First-principles data

According to HSE06, Hf_Y–F_O in cubic yttria (charge -2, spin 1, on the Y site with 6 O at a mean 2.28 Å, about C1 symmetry, nucleus: Y with 6 O at 2.23 to 2.39 Å, 3.8 Å from the atom with the most spin) (remark: hardly checked against measurements for such a metal; the orbital term is left out, and may be large; the isotropic part lacks core polarization) has an isotropic part of the ⁸⁹Y hyperfine tensor of -11.5 MHz and an Y-89 axial HFCC b (A∥ = a_iso + 2b) of -1.45 MHz.